formula & space group & case & method & mean outward relaxation of the nearest neighbours around the defect [Å] & maximum host-atom displacement [Å] \\
\hline
Ca3MgO4 & P4/mmm & neutral Ca vacancy (site 2 of 2), 32-atom cell & r²SCAN & 0.092 & 0.181 \\